{"formula": "cubic Li₄Zn₄AsP₃", "sg": "P4̄3m", "xc": "DFT-PBEsol", "birefringence (extraordinary less ordinary index)": 0.000}
{"formula": "cubic Sr₃MgSe₄", "sg": "Pm3̄m", "xc": "DFT-PBEsol", "birefringence (extraordinary less ordinary index)": 0.000}
{"formula": "cubic ordered CuI₀.₂₅Br₀.₇₅", "sg": "P4̄3m", "xc": "DFT-PBEsol", "birefringence (extraordinary less ordinary index)": 0.000}
{"formula": "MgAgAs-type TiPtGe", "xc": "DFT-PBEsol", "birefringence (extraordinary less ordinary index)": 0.000}